{"formula": "orthorhombic CdCaBaSb2", "sg": "Cmc2_1", "case": "at 600 K", "xc": "r2SCAN+rVV10", "κ_L along a in a single 100 nm grain [W m⁻¹ K⁻¹]": 0.91, "single-grain lattice thermal conductivity κ_l (b axis, 100 nm grain) [W m⁻¹ K⁻¹]": 0.65, "single-grain lattice thermal conductivity κ_l (c axis, 100 nm grain) [W m⁻¹ K⁻¹]": 0.58}
{"formula": "tetragonal spinel cadmium manganite", "xc": "r2SCAN+U", "specific heat at constant volume at 298 K [kJ/(kg K)]": 0.473}
{"formula": "CaYBiSe4", "sg": "P2/m", "xc": "r2SCAN+rVV10", "Ca-projected mean phonon frequency [cm^-1]": 166, "Y-projected mean phonon frequency [cm^-1]": 136, "Bi-projected mean phonon frequency [cm^-1]": 79, "Se-projected mean phonon frequency [cm^-1]": 129}
{"formula": "AgHg2AlS4", "sg": "I-42m", "xc": "r2SCAN", "ε_s": 16}